Calculations on Li2O (space group Pnma) with HSE06+BSE yield an exciton binding energy (lowest direct state) of 0.924 eV, a first bright exciton energy EX of 6.617 eV and an index of refraction at 589 nm (excitons included) of 1.795. When Li2O (cubic, Fm-3m) is measured, the refractive index is 1.644 (at 589 nm, 298 K).
With HSE06+BSE, we obtain for cubic HfCdF6 (space group Fm-3m, no. 225) an exciton binding energy (lowest direct state) of 2.324 eV, a first bright exciton energy EX of 6.819 eV and an index of refraction at 589 nm (excitons included) of 1.505.
With HSE06+BSE, we obtain for cubic K2LiAlF6 (space group Fm-3m) an exciton binding energy (lowest direct state) of 1.782 eV and an index of refraction at 589 nm (excitons included) of 1.484. Measurements on K2LiAlF6 (phase not stated) find a refractive index of 1.391 (at 589 nm, middle principal value).
With HSE06+BSE, we obtain for tetragonal HZO (HfZrO4) (space group P-4m2, no. 115) an exciton binding energy (lowest direct state) of 0.441 eV, a first bright exciton energy EX of 5.628 eV and an index of refraction at 589 nm (excitons included) of 2.311.
Calculations on rhombohedral AgNaN2O6 (space group R-3, no. 148) with HSE06+BSE yield an exciton binding energy (lowest direct state) of 2.910 eV and a first bright exciton energy EX of 2.827 eV.
With HSE06+BSE, we obtain for FrBe2BO3F2 (space group R32) (-2% biaxial strain in the (0001) plane) an exciton binding energy (lowest direct state) of 0.866 eV and an index of refraction at 589 nm (excitons included) of 1.593.
With HSE06+BSE, we obtain for tetragonal lithium peroxide (LiO) (space group P4_2/mnm, no. 136) an exciton binding energy (lowest direct state) of 3.877 eV and a first bright exciton energy EX of 4.902 eV.
Calculations on monoclinic silicon dioxide (SiO2) (space group Cc, no. 9) (biaxial ε∥ = -0.8%, (010) plane) with HSE06+BSE yield an exciton binding energy (lowest direct state) of 1.286 eV and an index of refraction at 589 nm (excitons included) of 1.545. As measured, unstrained SiO2 (tridymite, Cc) has a refractive index of 1.47 (at 589 nm, average over directions). As measured, unstrained SiO2 (α-quartz, P3121) has an exciton binding energy of 0.6 eV (single crystal, approximate, absorption edge minus first exciton peak).
Calculations on BaB2GeO6 (space group R-3) (-1.5% uniaxial strain along [0001]) with HSE06+BSE yield an exciton binding energy (lowest direct state) of 0.982 eV and an index of refraction at 589 nm (excitons included) of 1.859.
With HSE06+BSE, we obtain for wurtzite boron nitride (biaxial ε∥ = -1%, (11-20) plane) an exciton binding energy (lowest direct state) of 0.556 eV and an index of refraction at 589 nm (excitons included) of 2.189. In experiments on unstrained BN (hexagonal, P63/mmc), the exciton binding energy is 130 meV. In experiments on unstrained BN (zincblende, F-43m), the refractive index is 2.1 (300 K).
With G0W0+BSE, we obtain for orthorhombic BiBa2KO5 (space group Immm, no. 71) an exciton binding energy (lowest direct state) of 0.948 eV, a first bright exciton energy EX of 3.234 eV and an index of refraction at 589 nm (excitons included) of 2.022.
Calculations on rhombohedral BiRb2CsF6 (space group R3, no. 146) with HSE06+BSE yield an exciton binding energy (lowest direct state) of 1.981 eV, a first bright exciton energy EX of 4.257 eV and an index of refraction at 589 nm (excitons included) of 1.616.
With HSE06+BSE, we obtain for monoclinic BaSF6 (space group C2, no. 5) an exciton binding energy (lowest direct state) of 2.176 eV, a first bright exciton energy EX of 4.002 eV and an index of refraction at 589 nm (excitons included) of 1.681.
With HSE06+BSE, we obtain for cubic Li3NaCl3Br (space group Pm-3m, no. 221) an exciton binding energy (lowest direct state) of 0.748 eV, a first bright exciton energy EX of 6.197 eV and an index of refraction at 589 nm (excitons included) of 1.881.
Calculations on orthorhombic magnesium selenate (MgSeO4) (space group Cmcm, no. 63) with HSE06+BSE yield an exciton binding energy (lowest direct state) of 1.774 eV and an index of refraction at 589 nm (excitons included) of 1.734.
Calculations on rhombohedral BiNa2KBr6 (space group R3, no. 146) (biaxial ε∥ = +1.6%, (0001) plane) with HSE06+BSE yield an exciton binding energy (lowest direct state) of 1.258 eV, a first bright exciton energy EX of 3.352 eV and an index of refraction at 589 nm (excitons included) of 2.132.
With G0W0+BSE, we obtain for monoclinic NbTaCa2O7 (space group Cm, no. 8) an exciton binding energy (lowest direct state) of 1.755 eV, a first bright exciton energy EX of 5.597 eV and an index of refraction at 589 nm (excitons included) of 1.852.
With HSE06+BSE, we obtain for rhombohedral Y3LaO6 (space group R3, no. 146) (remark: doubtful) an exciton binding energy (lowest direct state) of 0.553 eV, a first bright exciton energy EX of 5.434 eV and an index of refraction at 589 nm (excitons included) of 2.074.
Calculations on monoclinic CuLi5O4 (space group C2/m, no. 12) with HSE06+BSE yield an exciton binding energy (lowest direct state) of 2.188 eV.
With G0W0+BSE, we obtain for BNbO4 (space group F-43m) an exciton binding energy (lowest direct state) of 2.112 eV, a first bright exciton energy EX of 5.510 eV and an index of refraction at 589 nm (excitons included) of 1.687.
With HSE06+BSE, we obtain for rhombohedral LaF2I (space group R-3m, no. 166) (remark: doubtful) an exciton binding energy (lowest direct state) of 0.914 eV, a first bright exciton energy EX of 3.931 eV and an index of refraction at 589 nm (excitons included) of 2.007.
Calculations on tetragonal SnGe2SiO8 (space group P-4, no. 81) with HSE06+BSE yield an exciton binding energy (lowest direct state) of 1.649 eV, a first bright exciton energy EX of 3.607 eV and an index of refraction at 589 nm (excitons included) of 1.686.
With HSE06+BSE, we obtain for rhombohedral Na2SiSeO6 (space group R3, no. 146) an exciton binding energy (lowest direct state) of 1.800 eV, a first bright exciton energy EX of 4.020 eV and an index of refraction at 589 nm (excitons included) of 1.829.
Calculations on tetragonal CdCaF4 (space group P4/mmm, no. 123) with HSE06+BSE yield an exciton binding energy (lowest direct state) of 1.128 eV and an index of refraction at 589 nm (excitons included) of 1.610.